According to PBE+D3(BJ), Mo4S7Se [#156] (-3% biaxial strain in the (0001) plane) has a strain normal to the (0001) plane of 1.086 %.
According to DFT-PBEsol, hexagonal gadolinium sesquioxide (-1% biaxial strain in the (0001) plane) has a strain normal to the (0001) plane of 1.141 %.
At the DFT-PBEsol level, gallium scandium aluminum oxide (GaScAl2O6) [#146] (-0.75% biaxial strain in the (0001) plane) shows a strain normal to the (0001) plane of 0.549 %.
According to PBE+D3(BJ), ReSSe [#164] (-1% biaxial strain in the (0001) plane) has a strain normal to the (0001) plane of 0.982 %.